Relaxed structures from a DFT study of a Ga vacancy near the interface of HfO2 on GaN(0001)

They can include metastable forms and reference structures, such as a clean host or a free molecule. Learned potentials proposed many of the starting structures, and made any amorphous part.

A periodic cell (Ga149H8Hf72N150O146, net moment 1 μB), relaxed in HSE06:
525
Lattice="11.037 11.47 0 -11.92 11.47 0 0.3635 -0.1144 23.3649" pbc="T T T"
N 4.882 6.354 0.105
N -1.236 7.802 0.132
N 4.144 9.291 0.138
N 0.999 10.204 0.097
N 6.295 11.84 0.069
N -3.011 13.97 0.119
N -6.072 14.813 0.063
N 5.411 14.789 0.092
N 2.151 15.386 0.117
N 1.359 18.452 0.104
N -1.697 19.339 0.14
N 0.598 1.541 0.212
N -2.439 2.559 0.172
N 2.635 3.939 0.163
N -6.632 6.397 0.229
N 1.831 7.008 0.2
N -4.517 8.599 0.244
N 6.982 8.598 0.171
N -10.51 10.182 0.202
N -5.176 11.844 0.162
N 0.151 13.088 0.211
N -0.973 16.166 0.201
N -0.453 4.626 0.28
N -7.351 9.315 0.263
N -2.138 10.881 0.34
N -8.251 12.418 0.307
N 3.233 12.415 0.338
N -3.915 17.09 0.309
N -3.473 5.599 0.358
N 9.324 10.895 0.377
Ga 3.986 16.002 0.645
Ga 0.521 8.408 0.733
Ga -2.682 9.033 0.709
Ga 2.801 10.564 0.745
Ga -7.464 16.011 0.731
Ga 0.117 19.854 0.748
Ga 5.834 10.028 0.799
Ga -8.729 10.558 0.765
Ga 8.049 12.279 0.812
Ga -1.229 14.332 0.818
Ga -4.313 15.224 0.806
Ga 7.147 15.21 0.811
Ga 0.838 16.693 0.785
Ga -3.141 20.534 0.773
Ga 1.288 5.218 0.865
Ga -1.644 6.038 0.871
Ga 3.576 7.582 0.908
Ga -5.655 10.042 0.88
Ga -0.32 11.391 0.931
Ga -3.423 12.248 0.88
Ga -6.512 13.056 0.874
Ga 4.973 13.064 0.853
Ga -9.645 13.612 0.935
Ga 1.824 13.644 0.928
Ga -2.102 17.567 0.871
Ga -5.293 18.321 0.929
Ga 3.035 19.026 0.941
Ga -0.712 2.84 0.97
Ga -4.861 6.822 0.979
Ga -0.762 22.775 1.01
N 0.518 8.363 2.72
N -2.596 9.104 2.727
N 2.742 10.636 2.735
N -7.446 16.018 2.727
N 4.023 16.011 2.705
N -3.879 3.779 2.789
N 1.389 5.285 2.806
N -1.682 6.061 2.821
N 3.594 7.593 2.824
N -5.658 9.949 2.832
N 5.825 9.941 2.768
N -8.74 10.657 2.779
N -0.368 11.392 2.848
N -3.445 12.196 2.822
N 8.031 12.205 2.777
N -6.537 12.993 2.81
N 4.949 12.977 2.792
N -1.247 14.447 2.798
N -4.333 15.263 2.786
N 0.925 16.755 2.76
N -2.139 17.55 2.812
N -5.251 18.303 2.844
N 0.071 19.823 2.75
N -3.044 20.579 2.757
N -0.773 2.958 2.89
N -4.805 6.827 2.885
N -9.629 13.699 2.852
N 1.844 13.697 2.851
N 3.119 19.067 2.861
N -0.81 22.863 2.916
Ga 2.737 4.03 3.43
Ga 4.908 6.31 3.444
Ga 1.813 7.088 3.412
Ga -1.256 7.867 3.386
Ga -4.346 8.636 3.426
Ga 7.123 8.637 3.425
Ga -7.428 9.393 3.425
Ga 4.067 9.396 3.402
Ga 0.986 10.126 3.4
Ga -2.149 10.874 3.416
Ga 9.315 10.89 3.431
Ga 6.271 11.707 3.42
Ga -8.289 12.417 3.442
Ga 3.185 12.42 3.397
Ga 0.069 13.192 3.447
Ga -3.009 13.981 3.438
Ga -6.105 14.78 3.422
Ga 5.364 14.777 3.388
Ga 2.281 15.506 3.391
Ga -0.823 16.24 3.413
Ga 4.447 17.769 3.428
Ga 1.35 18.534 3.433
Ga -1.694 19.342 3.411
Ga 0.552 21.581 3.437
Ga 0.536 1.7 3.518
Ga -0.373 4.775 3.451
Ga -3.453 5.556 3.451
Ga -5.211 11.714 3.456
Ga 8.462 13.97 3.452
Ga -3.9 17.04 3.451
N 3.178 12.44 5.342
N 0.532 1.739 5.447
N 2.746 4.045 5.39
N -0.367 4.795 5.402
N -3.453 5.57 5.403
N 4.929 6.337 5.391
N 1.834 7.094 5.372
N -1.255 7.865 5.354
N -4.341 8.627 5.387
N 7.141 8.621 5.38
N -7.424 9.388 5.387
N 4.063 9.384 5.354
N 0.964 10.144 5.351
N -2.142 10.903 5.371
N 9.341 10.906 5.385
N -5.216 11.697 5.4
N 6.273 11.682 5.364
N -8.295 12.446 5.39
N 0.066 13.212 5.391
N -3.014 13.982 5.399
N 8.47 13.974 5.409
N -6.107 14.77 5.385
N 5.38 14.758 5.355
N 2.28 15.516 5.358
N -0.815 16.267 5.38
N -3.902 17.05 5.408
N 4.482 17.801 5.386
N 1.383 18.558 5.39
N -1.69 19.34 5.376
N 0.534 21.611 5.398
Ga -0.803 3.017 6.045
Ga 4.504 4.575 6.049
Ga 1.4 5.307 6.004
Ga -1.686 6.086 6.012
Ga -4.789 6.845 6.02
Ga 6.686 6.855 6.047
Ga 3.607 7.615 6.006
Ga 0.502 8.373 5.989
Ga -2.579 9.129 6.019
Ga 8.901 9.131 6.031
Ga -5.661 9.902 6.015
Ga 5.823 9.9 6.007
Ga -8.739 10.661 6.022
Ga 2.734 10.66 5.971
Ga -0.371 11.419 5.979
Ga -3.445 12.188 6.018
Ga 8.028 12.181 6.022
Ga -6.533 12.975 6.011
Ga 4.943 12.959 5.962
Ga -9.613 13.725 6.018
Ga 1.85 13.718 5.964
Ga -1.247 14.491 6.03
Ga -4.334 15.259 6.02
Ga 7.141 15.257 6.016
Ga 4.047 16.019 5.992
Ga 0.953 16.775 6.011
Ga -2.123 17.557 6.014
Ga 3.157 19.075 6.008
Ga 0.071 19.835 6.027
Ga -0.808 22.88 6.014
N 0.494 8.379 7.943
N 5.833 9.888 7.941
N 2.72 10.674 7.894
N -0.379 11.441 7.927
N 4.953 12.947 7.9
N 1.848 13.727 7.912
N 4.059 16.026 7.94
N 2.311 2.276 7.963
N -0.794 3.031 8.012
N 4.522 4.614 8.018
N 1.4 5.308 7.962
N -1.683 6.09 7.972
N -4.781 6.85 7.995
N 6.679 6.859 8.026
N 3.594 7.62 7.97
N -2.58 9.14 7.974
N 8.915 9.143 7.986
N -5.661 9.903 7.966
N -8.734 10.684 7.975
N 11.118 11.443 7.964
N -3.444 12.184 7.975
N 8.039 12.175 7.97
N -6.521 12.979 7.957
N -1.243 14.503 8.004
N -4.329 15.26 7.974
N 7.159 15.264 7.978
N 0.962 16.793 7.975
N -2.119 17.563 7.977
N 3.166 19.086 7.974
N 0.078 19.851 7.983
Ga 1.83 7.111 8.514
Ga 0.962 10.181 8.517
Ga 3.185 12.448 8.528
Ga 5.37 14.721 8.533
Ga 2.298 15.498 8.542
Ga 0.553 1.745 8.592
Ga 2.755 4.059 8.569
Ga -0.367 4.833 8.621
Ga -3.439 5.588 8.61
Ga -1.269 7.872 8.617
Ga -4.34 8.645 8.635
Ga 7.153 8.653 8.65
Ga -7.417 9.399 8.609
Ga 4.046 9.42 8.614
Ga -2.113 10.911 8.616
Ga 9.373 10.917 8.635
Ga -5.217 11.679 8.597
Ga 6.253 11.667 8.578
Ga -8.281 12.477 8.585
Ga 0.103 13.204 8.568
Ga -3.021 13.965 8.588
Ga 8.465 13.952 8.578
Ga -6.098 14.757 8.598
Ga -0.798 16.299 8.621
Ga -3.888 17.051 8.591
Ga 4.48 17.804 8.608
Ga 1.405 18.582 8.606
Ga -1.691 19.347 8.634
Ga 0.526 21.649 8.576
Ga 4.9 6.422 8.711
O 1.597 7.018 10.386
N 0.95 10.181 10.444
N 3.191 12.483 10.447
N 2.785 4.083 10.508
N 4.056 9.522 10.463
N -5.21 11.662 10.543
N 6.281 11.67 10.514
N -8.265 12.518 10.523
N 0.12 13.209 10.539
N -6.094 14.747 10.541
N 5.382 14.705 10.457
N 2.323 15.492 10.482
N -3.838 17.019 10.534
N 0.529 21.681 10.511
N 0.583 1.772 10.557
N -0.362 4.836 10.618
N -3.418 5.59 10.601
N -1.27 7.881 10.57
N -4.347 8.653 10.589
N 7.179 8.657 10.612
N -7.428 9.417 10.566
N -2.089 10.913 10.577
N 9.412 10.935 10.6
N -3.029 13.944 10.567
N 8.468 13.933 10.55
N -0.762 16.295 10.623
N 4.459 17.8 10.584
N 1.396 18.595 10.584
N -1.675 19.354 10.585
N 4.99 6.4 10.821
Ga 0.522 8.43 11.011
Ga 2.742 10.673 11.04
Ga -1.232 14.478 11.044
Ga 7.122 15.236 11.009
Ga -0.795 3.019 11.051
Ga 1.461 5.291 11.107
Ga -4.789 6.866 11.148
Ga -8.742 10.731 11.1
Ga -3.454 12.117 11.147
Ga 8.005 12.112 11.134
Ga 1.919 13.714 11.097
Ga -4.341 15.261 11.098
Ga 4.082 15.961 11.119
Ga 1.058 16.76 11.125
Ga 0.075 19.925 11.116
Ga 0.128 -0.006 11.243
Ga 2.352 2.312 11.155
Ga 4.52 4.533 11.216
Ga 5.731 9.893 11.152
Ga -0.322 11.422 11.2
Ga 4.946 12.923 11.157
Ga -6.495 12.952 11.214
Ga -2.111 17.578 11.239
Ga -5.079 18.334 11.195
Ga 3.156 19.122 11.217
Ga -1.671 6.139 11.304
Ga -2.577 9.146 11.308
Ga 8.939 9.161 11.338
Ga -5.682 9.918 11.267
N 4.498 7.275 11.83
O 0.784 8.412 12.829
O 2.456 10.895 12.844
O -0.902 2.807 12.902
O 1.758 5.349 12.949
H -2.583 9.184 12.875
H 8.957 9.229 12.89
O -8.92 11.053 12.885
O -1.355 14.203 12.883
O 7.056 15.128 12.864
O 4.279 15.571 12.942
O 1.641 16.821 12.923
O 2.316 2.621 13.028
O -4.941 6.773 12.995
O -6.446 12.658 13.018
O 4.845 12.681 12.962
O 2.016 13.719 12.989
O -4.44 15.162 12.995
O -2.479 17.697 13.014
O 0.264 20.126 12.988
O 0.363 0.126 13.109
O 6.653 6.663 13.074
O -8.009 7.885 13.104
O -5.749 9.841 13.131
O 5.612 9.953 13.053
O -0.12 11.473 13.086
O -3.547 12.021 13.061
O 7.81 12.036 13.072
O -7.262 15.688 13.058
O -1.426 6.372 13.223
Hf 5.3 8.029 13.725
Hf 8.346 13.874 13.816
Hf 0.587 6.661 13.944
Hf -3.115 13.887 13.868
Hf 1.157 18.562 13.924
Hf 0.641 1.949 14.027
Hf 0.195 13.366 13.976
Hf 3.331 12.254 14.107
Hf 5.888 16.421 14.065
Hf -6.247 7.929 14.227
Hf 1.067 10.013 14.174
Hf -5.628 16.429 14.184
Hf -10.23 10.233 14.321
Hf -7.869 12.156 14.26
Hf 3.087 4.293 14.394
Hf 2.823 15.796 14.351
O 4.192 17.424 14.526
Hf -4.596 11.03 14.565
Hf 6.769 11.033 14.572
O 4.566 6.076 14.705
O -0.44 17.561 14.743
O 6.912 8.896 14.766
O 0.881 15.079 14.87
Hf -2.444 17.558 14.911
O -2.689 4.068 14.979
O -2.719 15.487 15.025
O -4.698 9.027 15.103
O -9.946 12.287 15.076
Hf -2.26 6.104 15.203
O 0.891 8.159 15.246
O -8.395 10.39 15.229
O 2.754 10.458 15.198
O -1.146 1.793 15.255
O 2.077 6.006 15.299
O 1.345 12.465 15.291
O -1.511 13.153 15.347
O 1.394 3.355 15.379
O -0.342 5.553 15.384
O -4.223 13.134 15.408
O -7.889 13.899 15.352
O 3.453 13.953 15.439
O -4.293 6.296 15.454
O 4.973 11.755 15.466
O 7.197 13.166 15.466
O 1.97 17.438 15.457
O 0.961 19.821 15.536
O 4.304 8.484 15.607
O -6.272 11.678 15.647
O -4.407 17.585 15.559
O -0.245 10.198 15.7
O -0.683 21.678 15.663
O 8.459 10.726 15.809
O 5.512 15.496 15.798
O -5.868 15.484 15.91
O -3.07 10.735 16.041
O -7.173 8.278 16.066
O -2.254 19.374 16.14
O -1.937 7.866 16.233
Hf 0.287 16.39 16.303
Hf 3.587 6.836 16.422
Hf 7.779 8.84 16.544
Hf 10.161 11.646 16.583
Hf 5.378 13.598 16.619
O 3.156 4.473 16.669
Hf 4.018 10.297 16.747
Hf -5.748 13.601 16.725
Hf -2.441 3.053 16.793
Hf 1.032 4.901 16.836
Hf -3.706 8.884 16.818
Hf -1.211 11.556 16.751
Hf -9.296 13.599 16.901
Hf -2.347 14.549 16.861
O -1.806 16.634 16.929
Hf -0.014 8.495 17.029
O 6.135 10.056 16.954
Hf -7.393 10.21 16.999
Hf 1.945 13.541 17.044
Hf -0.585 20.058 17.01
O -2.603 5.234 17.138
Hf 2.565 18.563 17.072
O 2.038 15.709 17.166
O 0.794 1.286 17.339
O -0.291 14.71 17.298
O 4.152 17.356 17.334
O -0.597 3.819 17.444
Hf -4.826 5.337 17.428
O 5.085 5.987 17.372
O -5.444 9.838 17.483
Hf -4.928 16.835 17.454
O 0.237 18.115 17.546
O 1.983 8.853 17.566
O -4.197 14.823 17.566
O 3.084 11.927 17.727
O -8.358 11.966 17.661
O 0.427 12.373 17.735
O 6.843 14.708 17.684
O 0.139 6.468 17.782
O 7.088 7.471 17.848
O -8.996 8.967 17.908
O 9.291 12.937 17.939
O -4.367 7.295 17.982
O -1.325 21.691 18.04
O -2.085 12.901 18.091
O 3.94 14.213 18.083
O -0.928 9.986 18.157
O 5.619 12.251 18.232
O -7.497 14.204 18.158
O 2.884 6.496 18.42
O -5.597 12.387 18.374
O 1.776 3.46 18.465
Hf 4.012 4.728 18.624
O 4.391 9.543 18.649
O 8.13 9.629 18.568
Hf -1.469 5.468 18.826
O -3.329 9.544 18.816
Hf 3.254 16.079 18.782
Hf 0.032 2.337 18.929
O -3.431 17.251 18.88
Hf -1.452 17.329 18.852
Hf 6.279 10.462 19.036
O -1.646 19.329 19.029
O 2.423 17.98 19.134
O -7.19 10.341 19.185
Hf -0.377 13.634 19.196
O -5.951 16.215 19.235
O 5.222 16.277 19.185
O 1.61 14.337 19.31
O -1.609 7.411 19.361
Hf 2.779 8.593 19.387
Hf -5.064 10.556 19.376
O -3.44 5.396 19.467
O -1.491 15.39 19.498
Hf -7.34 12.555 19.564
Hf 4.001 12.676 19.566
Hf -3.964 19.094 19.694
O -1.222 3.701 19.759
Hf 9.576 10.509 19.822
O -0.105 0.58 19.945
Hf -3.667 7.525 19.891
Hf -8.67 9.074 19.916
Hf -1.799 10.354 20.009
O 2.346 10.277 20.32
O 7.897 11.593 20.345
O -0.436 11.875 20.284
O 6.399 8.876 20.378
O -5.162 8.837 20.503
O -3.432 11.609 20.546
O 5.264 11.479 20.638
O 5.288 13.997 20.605
O 1.272 7.626 20.655
O -9.338 10.663 20.719
O -8.994 13.134 20.743
O -6.153 13.979 20.726
O 0.768 19.379 20.728
O 3.733 4.708 20.752
Hf 6.297 15.874 20.772
O 3.992 7.634 20.873
O -6.017 11.606 20.927
O 3.094 16.074 20.868
O -1.844 17.592 21.007
O -2.937 20.311 20.98
Hf -5.507 15.838 21.132
O 0.467 2.54 21.2
O 1.208 4.997 21.236
O -7.608 7.894 21.169
O -2.508 8.727 21.194
O -0.262 9.653 21.187
O 2.505 12.794 21.153
O 0.546 16.487 21.163
O -4.997 17.936 21.156
O -1.459 5.714 21.313
Hf -0.754 7.656 21.326
O -0.291 14.128 21.276
O 7.784 14.599 21.256
O -3.724 15.02 21.257
Hf 2.012 17.815 21.285
O -0.923 21.582 21.331
O -4.711 6.408 21.36
Hf -1.141 19.499 21.409
Hf 2.322 3.4 21.55
Hf 1.103 11.142 21.48
Hf -10.736 11.76 21.507
Hf 6.691 12.733 21.467
Hf 1.67 14.675 21.485
Hf 2.534 6.411 21.555
Hf -4.607 12.851 21.638
Hf -1.588 15.602 21.588
Hf -1.19 3.768 21.777
Hf 5.711 7.96 21.977
Hf -5.838 7.966 22.19
H -3.129 5.686 22.725
H 9.798 10.735 22.733
H -1.748 10.832 22.694
H -7.86 12.341 22.654
H 3.54 12.398 22.688
H -3.604 17.174 22.675
